First-principles data

When the reaction Si2H6(g) → SiH3* + SiH3* (dissociative adsorption; the two halves go to facing atoms of two dimer rows) at whichever two nearby dimer atoms give the lowest path (bare Si and bare Si) on clean Si(001)-(2×1) modelled with a four-dimer supercell (in-plane supercell area 1.18 nm²) is calculated with transition-state theory on RPBE//r2SCAN+rVV10 (remark: r2SCAN+rVV10 missed its lab check on barriers; a spin crossing wasn't calculated; a state with two lone dangling bonds may have a lower, spin-polarized form), the log10 of the rate of crossing the barrier in s⁻¹ (from the gas at 1 Torr, per free site, 400 °C) is -4.0, the log10 of the rate of crossing the barrier in s⁻¹ (from the gas at 1 Torr, per free site, 600 °C) is -2.6, the log10 of the rate of crossing the barrier in s⁻¹ (from the gas at 1 Torr, per free site, 800 °C) is -1.6 and the log10 of the rate of crossing the barrier in s⁻¹ (from the gas at 1 Torr, per free site, 1000 °C) is -1.0.
When the etch step (*O)3ZrF + HCl(g) → (*O)2ZrClF···*OH (HCl adding across the Zr-O back bond; Zr in place of the reacting Si atom) on α-cristobalite SiO2(101) slab terminated by 4.9 single Si–OH groups per nm² of surface (A_cell = 1.63 nm²) is calculated with transition-state theory on rev-vdW-DF2//r2SCAN+rVV10 (remark: r2SCAN+rVV10 missed its lab check on barriers), the log10 of the rate of crossing the barrier in s⁻¹ (from the gas at 1 Torr, per free site, 250 °C) is 4.3 and the log10 of the rate of crossing the barrier in s⁻¹ (from the gas at 1 Torr, per free site, 600 °C) is 3.6.